First-principles data

* WPd2Ag (space group P4/mmm, no. 123), +1.5% biaxial strain parallel to (001): r²SCAN a 2.839 angstrom, lattice constant c 7.819 angstrom, mass density 13.29 g/cm^3, avg. NN distance r_NN 2.757 angstrom, min. Ag–1NN distance 2.839 angstrom, longest Ag bond length in the first coordination shell 2.876 angstrom